Simulation summary

Formula	Symmetry	Method	Remark	Result
Ca4In2N	I41/amd	HSE06 + spin-orbit coupling	-	Seebeck coefficient S$_c$ of the undoped material at room temperature 4 uV/K; Seebeck coefficient S$_c$ of the undoped material at 600 K 10 uV/K
Sr$_4$CaTe$_5$ (strontium calcium telluride)	I4/mmm	HSE06 + spin-orbit coupling	-	thermoelectric power of the undoped crystal parallel to the a axis at 900 K -348 uV/K
rubidium-intercalated graphite (RbC$_8$)	-	r²SCAN + spin-orbit coupling	The undoped crystal's own electrons and holes change the coefficient by 10 μV/K or more up to 10²¹ per cm³ at 300 K, up to 10²¹ at 600 K and up to 10²¹ at 900 K, and the second set's often at heavier doping and lower temperature too. Those values, of which some even have their sign reversed, hang on the overlap, and on giving electrons and holes the same relaxation time. r2SCAN can close a real gap. HSE06 gives these bands no gap	undoped thermopower at room temperature with ∇T along b -7 uV/K
Bi2Se3	P21/m	HSE06 + spin-orbit coupling	-	thermoelectric power of the undoped crystal along its lowest-resistivity direction at room temperature -623 uV/K; undoped Seebeck coefficient along the second-best conducting direction at room temperature -582 uV/K
BaSrTiSe4	P21/m	r²SCAN + spin-orbit coupling	-	S (undoped, 900 K) 504 uV/K
Ca3Ga5	Cmcm	HSE06 + spin-orbit coupling	-	thermoelectric power of the undoped crystal parallel to the a axis at 600 K 7 uV/K; undoped thermopower at room temperature with ∇T along b 3 uV/K; undoped thermopower at 600 K with ∇T along b 7 uV/K
Cu$_2$ZnGeSe$_2$S$_2$	Fmm2	r²SCAN + spin-orbit coupling	The undoped crystal's own electrons and holes change the coefficient by 10 μV/K or more up to 10¹⁸ per cm³ at 600 K and up to 10¹⁹ at 900 K, and the second set's often at heavier doping and lower temperature too. Those values, of which some even have their sign reversed, hang on the gap, and on giving electrons and holes the same relaxation time. r2SCAN usually makes a gap too narrow. HSE06 gives these bands a gap of 1.13 eV	thermoelectric power of the undoped crystal parallel to the a axis at room temperature -147 uV/K
BaLaCuTe$_2$Se	Cmcm	HSE06 + spin-orbit coupling	-	undoped thermopower at 600 K with ∇T along b -70 uV/K
Pb$_2$Bi$_2$Se$_5$ (lead bismuth selenide)	P$\bar{3}$m1	r²SCAN + spin-orbit coupling	The undoped crystal's own electrons and holes change the coefficient by 10 μV/K or more up to 10¹⁸ per cm³ at 300 K, up to 10¹⁹ at 600 K and up to 10²⁰ at 900 K, and the second set's often at heavier doping and lower temperature too. Those values hang on the gap, and on giving electrons and holes the same relaxation time. r2SCAN usually makes a gap too narrow. HSE06 gives these bands a gap of 0.30 eV	S (undoped, 600 K) 28 uV/K; S (undoped, 900 K) 59 uV/K
Ba$_2$CdUO$_6$ (barium cadmium uranium oxide)	Fm$\bar{3}$m	r²SCAN + spin-orbit coupling	The undoped crystal's own electrons and holes change the coefficient by 10 μV/K or more up to 10¹⁹ per cm³ at 900 K, and the second set's often at heavier doping and lower temperature too. Those values, of which some even have their sign reversed, hang on the gap, and on giving electrons and holes the same relaxation time. r2SCAN usually makes a gap too narrow. HSE06 gives these bands a gap of 3.32 eV; The electrons are so heavy that they may hop rather than move in bands, which the calculation assumes	S (undoped, 900 K) 1032 uV/K
Ba$_2$Ca$_2$As$_2$O	I4/mmm	r²SCAN + spin-orbit coupling	The undoped crystal's own electrons and holes change the coefficient by 10 μV/K or more up to 10¹⁸ per cm³ at 900 K, and the second set's often at heavier doping and lower temperature too. Those values hang on the gap, and on giving electrons and holes the same relaxation time. r2SCAN usually makes a gap too narrow. HSE06 gives these bands a gap of 0.97 eV	thermoelectric power of the undoped crystal parallel to the a axis at room temperature -119 uV/K; Seebeck coefficient S$_c$ of the undoped material at room temperature -242 uV/K
LaInS$_3$ (lanthanum indium sulfide)	Pnma	r²SCAN + spin-orbit coupling	The undoped crystal's own electrons and holes change the coefficient by 10 μV/K or more up to 10¹⁸ per cm³ at 900 K, and the second set's often at heavier doping and lower temperature too. Those values hang on the gap, and on giving electrons and holes the same relaxation time. r2SCAN usually makes a gap too narrow. HSE06 gives these bands a gap of 1.79 eV	S (undoped, 600 K) -411 uV/K
Bi2MgTe4	R-3m	HSE06 + spin-orbit coupling	-	Seebeck coefficient S$_c$ of the undoped material at room temperature -16 uV/K; Seebeck coefficient S$_c$ of the undoped material at 600 K -16 uV/K
SrYCuSe2S	Cmcm	r²SCAN + spin-orbit coupling	-	thermoelectric power of the undoped crystal parallel to the a axis at 600 K -448 uV/K; undoped thermopower at 600 K with ∇T along b -364 uV/K; Seebeck coefficient S$_c$ of the undoped material at 600 K -327 uV/K
Bi3SbSe6	P21/m	r²SCAN + spin-orbit coupling	The undoped crystal's own electrons and holes change the coefficient by 10 μV/K or more up to 10¹⁸ per cm³ at 600 K and up to 10¹⁹ at 900 K, and the second set's often at heavier doping and lower temperature too. Those values, of which some even have their sign reversed, hang on the gap, and on giving electrons and holes the same relaxation time. r2SCAN usually makes a gap too narrow. HSE06 gives these bands a gap of 0.86 eV	zero-doping Seebeck coefficient at room temperature in the third most conductive principal direction -314 uV/K
Ga$_5$As$_3$S$_3$	Pmm2	r²SCAN + spin-orbit coupling	-	S (undoped, 600 K) -247 uV/K
BaCaMgSb2	Cmc21	r²SCAN + spin-orbit coupling	The undoped crystal's own electrons and holes change the coefficient by 10 μV/K or more up to 10¹⁸ per cm³ at 600 K and up to 10¹⁹ at 900 K, and the second set's often at heavier doping and lower temperature too. Those values hang on the gap, and on giving electrons and holes the same relaxation time. r2SCAN usually makes a gap too narrow. HSE06 gives these bands a gap of 0.63 eV	S (undoped, 300 K) -28 uV/K; S (undoped, 600 K) -49 uV/K
SrYCuTe3	Cmcm	r²SCAN + spin-orbit coupling	The undoped crystal's own electrons and holes change the coefficient by 10 μV/K or more up to 10¹⁹ per cm³ at 900 K, and the second set's often at heavier doping and lower temperature too. Those values hang on the gap, and on giving electrons and holes the same relaxation time. r2SCAN usually makes a gap too narrow. HSE06 gives these bands a gap of 0.97 eV	thermoelectric power of the undoped crystal parallel to the a axis at room temperature -92 uV/K; undoped thermopower at room temperature with ∇T along b -85 uV/K
Ag$_2$TeSe$_2$S	Cc	HSE06 + spin-orbit coupling	-	zero-doping Seebeck coefficient at 600 K in the third most conductive principal direction -129 uV/K
Y3Pd2Si3	Cmcm	HSE06 + spin-orbit coupling	-	Seebeck coefficient S$_c$ of the undoped material at room temperature 1 uV/K; Seebeck coefficient S$_c$ of the undoped material at 600 K -1 uV/K; Seebeck coefficient S$_c$ of the undoped material at 900 K -2 uV/K
dibarium silicide	Pnma	r²SCAN + spin-orbit coupling	The undoped crystal's own electrons and holes change the coefficient by 10 μV/K or more up to 10¹⁸ per cm³ at 300 K, up to 10¹⁹ at 600 K and up to 10²⁰ at 900 K, and the second set's often at heavier doping and lower temperature too. Those values, of which some even have their sign reversed, hang on the gap, and on giving electrons and holes the same relaxation time. r2SCAN usually makes a gap too narrow. HSE06 gives these bands a gap of 0.32 eV	S (undoped, 900 K) -31 uV/K
Bi$_2$Sn$_3$Te$_2$S$_4$	R$\bar{3}$m	HSE06 + spin-orbit coupling	-	Seebeck coefficient S$_c$ of the undoped material at room temperature 131 uV/K; Seebeck coefficient S$_c$ of the undoped material at 600 K 159 uV/K; Seebeck coefficient S$_c$ of the undoped material at 900 K 143 uV/K
gallium(III) sulfide	Cm	r²SCAN + spin-orbit coupling	-	thermoelectric power of the undoped crystal along its lowest-resistivity direction at 900 K -402 uV/K; undoped Seebeck coefficient along the second-best conducting direction at 900 K -1109 uV/K; zero-doping Seebeck coefficient at 900 K in the third most conductive principal direction -1031 uV/K
IrGa$_2$ intermetallic	Cmcm	r²SCAN + spin-orbit coupling	The undoped crystal's own electrons and holes change the coefficient by 10 μV/K or more up to 10²¹ per cm³ at 300 K, up to 10²¹ at 600 K and up to 10²¹ at 900 K, and the second set's often at heavier doping and lower temperature too. Those values hang on the overlap, and on giving electrons and holes the same relaxation time. HSE06 gives these bands no gap	S (undoped, 900 K) 3 uV/K
ZrOTe	P4/nmm	r²SCAN + spin-orbit coupling	The undoped crystal's own electrons and holes change the coefficient by 10 μV/K or more up to 10¹⁸ per cm³ at 600 K and up to 10¹⁹ at 900 K, and the second set's often at heavier doping and lower temperature too. Those values hang on the gap, and on giving electrons and holes the same relaxation time. r2SCAN usually makes a gap too narrow. HSE06 gives these bands a gap of 1.04 eV	S (undoped, 300 K) 436 uV/K
TiP-type hafnium phosphide	P6$_3$/mmc	r²SCAN + spin-orbit coupling	The undoped crystal's own electrons and holes change the coefficient by 10 μV/K or more up to 10²¹ per cm³ at 300 K, up to 10²¹ at 600 K and up to 10²¹ at 900 K, and the second set's often at heavier doping and lower temperature too. Those values, of which some even have their sign reversed, hang on the overlap, and on giving electrons and holes the same relaxation time. r2SCAN can close a real gap	S (undoped, 300 K) -15 uV/K
Ca3LaP2N	Immm	HSE06 + spin-orbit coupling	-	S (undoped, 900 K) -94 uV/K
FeRuTe4	P2/m	HSE06 + spin-orbit coupling	-	thermoelectric power of the undoped crystal along its lowest-resistivity direction at 600 K 339 uV/K; thermoelectric power of the undoped crystal along its lowest-resistivity direction at 900 K 278 uV/K; undoped Seebeck coefficient along the second-best conducting direction at 600 K 146 uV/K; undoped Seebeck coefficient along the second-best conducting direction at 900 K 9 uV/K; zero-doping Seebeck coefficient at 600 K in the third most conductive principal direction 250 uV/K; zero-doping Seebeck coefficient at 900 K in the third most conductive principal direction 226 uV/K
lanthanum diselenide	P2$_1$/c	HSE06 + spin-orbit coupling	-	thermoelectric power of the undoped crystal along its lowest-resistivity direction at room temperature 598 uV/K
Bi$_2$Sb$_2$Te$_3$Se$_3$	R3m	r²SCAN + spin-orbit coupling	The undoped crystal's own electrons and holes change the coefficient by 10 μV/K or more up to 10¹⁹ per cm³ at 300 K, up to 10²⁰ at 600 K and up to 10²⁰ at 900 K, and the second set's often at heavier doping and lower temperature too. Those values hang on the gap, and on giving electrons and holes the same relaxation time. r2SCAN usually makes a gap too narrow. HSE06 gives these bands a gap of 0.06 eV	thermoelectric power of the undoped crystal parallel to the a axis at room temperature 6 uV/K; thermoelectric power of the undoped crystal parallel to the a axis at 600 K 20 uV/K; thermoelectric power of the undoped crystal parallel to the a axis at 900 K 4 uV/K; Seebeck coefficient S$_c$ of the undoped material at room temperature 195 uV/K; Seebeck coefficient S$_c$ of the undoped material at 600 K 237 uV/K; Seebeck coefficient S$_c$ of the undoped material at 900 K 229 uV/K
Mg$_2$Ir$_5$B$_2$As	P4/mbm	r²SCAN + spin-orbit coupling	The undoped crystal's own electrons and holes change the coefficient by 10 μV/K or more up to 10²¹ per cm³ at 300 K, up to 10²¹ at 600 K and up to 10²¹ at 900 K, and the second set's often at heavier doping and lower temperature too. Those values, of which some even have their sign reversed, hang on the overlap, and on giving electrons and holes the same relaxation time. r2SCAN can close a real gap	S (undoped, 900 K) -5 uV/K
BiTe$_2$ (bismuth telluride)	C2/m	HSE06 + spin-orbit coupling	-	zero-doping Seebeck coefficient at room temperature in the third most conductive principal direction -9 uV/K